First-principles data

With HSE06 hybrid DFT, we obtain for BeCu2GeTe2Se2 (C2) an energy of mixing from BeCu2GeTe4 and BeCu2GeSe4 in the I-4 structure of 23.63 meV/atom.